Simulation summary

| Compound | Symmetry | System | Functional | Remark | Result |
|---|---|---|---|---|---|
| GaTi₂N | No. 160 | (112̄0) face, 7.4 Å film | PBEsol | - | calculated VBM–CBM gap 0.00 eV |
| CuNb₈ | No. 69 | - | SCAN+rVV10 | - | D(E) averaged from about 0.4 eV below to about 0.4 eV above E_F 1.023 states/eV per atom |
| Co₃Hf₂Sc₂ | No. 166 | - | PBEsol | without LO-TO splitting | highest Γ-point phonon frequency 262 cm^-1 |
| NiV2S4 | C2/m | - | r²SCAN | - | shortest nearest-neighbor distance 2.284 Å |